| Compound | Space group | Method | Remark | Formation energy [eV per atom] | measured |
|---|---|---|---|---|---|
| Pb4Se2SnTe3 | C2/m | DFT-HSE06 | doubtful: it includes the strain energy of another functional's geometry | -0.5 | - |
| monoclinic wolframite-type CuO4W | - | DFT-PBEsol | not the ground state | -1.6 | CuO4W (P-1): formation enthalpy -1105 kJ/mol (298 K) |
| Cd5S5SeZn | Cm | AM05 | doubtful: it includes the strain energy of another functional's geometry | -0.6 | - |
| Hf2TiCu3Ga3 | Amm2 | DFT-PBEsol | - | -0.4 | - |
| Ba2Cu3O5 | Cmmm | DFT-PBEsol | - | -1.5 | - |
| BiLaO2Te | I4mm | DFT-HSE06 | - | -2.0 | - |
| ZrTiTa3Si4 | P21 | DFT-HSE06 | - | -0.8 | - |
| BiNa3 | P-3c1 | vdW-DF2 | doubtful: it includes the strain energy of another functional's geometry | -0.5 | BiNa3 (P63/mmc): formation enthalpy -190.5 kJ/mol, or -0.4936 eV/atom |
| Cu5Ni | P-3m1 | r2SCAN+rVV10 | doubtful: it includes the strain energy of another functional's geometry | 0.0 | - |
| KSSbSe | Cm | TM | doubtful: it includes the strain energy of another functional's geometry | -0.7 | - |
| PPd2 | Fm-3m | vdW-DF3-opt2 | doubtful: it includes the strain energy of another functional's geometry | -0.4 | - |
| SrSe3 | P-421m | AM05 | - | -1.1 | - |
| Ba7GaBi2O2 | I4/mmm | AM05 | doubtful: it includes the strain energy of another functional's geometry | -1.4 | - |
| Cs3H3K2NaP3 | R3 | PET-MAD-S 1.6+D3(BJ) (machine-learned potential) | - | -0.4 | - |
| Al5Co4Rh | P4/mmm | DFT-r2SCAN | - | -0.7 | - |
| Ni7RuSi12 | C222 | MACE-MPA-0 (machine-learned potential) | - | -0.2 | - |
| Pt4Si3Sr2 | I-4m2 | WC | doubtful: it includes the strain energy of another functional's geometry | -0.9 | - |
| Sn2PtSe6 | R-3 | rev-vdW-DF2 | - | -0.4 | - |
| SnZn2HgS4 | P-42m | N12 | - | -0.4 | - |
| MnSe4SiTl2 | I-42m | DFT-HSE06 | not the ground state | -0.7 | - |
| AgNi2Zr2 | P4/mbm | DFT-PBEsol | - | -0.4 | - |
| Al2GaN2P | P3m1 | BEEF-vdW | doubtful: it includes the strain energy of another functional's geometry | -0.6 | - |
| Hf2S3Se | P21/m | DFT (LDA) | doubtful: it includes the strain energy of another functional's geometry | -1.6 | - |
| Pb5S2SeSnTe3 | Pm | DFT-HSE06 | - | -0.4 | - |